DFT results

Crystal & Space group & Case & Method & Result \\
\hline
Mg5Rh4Pd & P4/mmm & - & r2SCAN meta-GGA & mean atomic volume 14.9 Å³/atom \\
Ba₃Ti₂MnO₉ & P-3m1 & neutral Va_O (next to 2 Ti), 45-atom simulation cell & DFT (PBEsol) & total spin magnetic moment of the cell 9 Bohr magnetons; maximum local spin moment 3.178 Bohr magnetons \\
(11-20)-oriented SrPdF₆ surface & R-3m & 3.6 Å thick film & TASK & ionization potential (IP) 8.41 eV \\
Cs2SrZn2S4 & C2/m & (010) surface, 8.1 Å film & DFT (PBEsol) & mean nearest-neighbour (NN) spacing 2.554 Å; film thickness (nucleus to nucleus) 6.335 Å; minimum atomic pair distance r_min 2.142 Å \\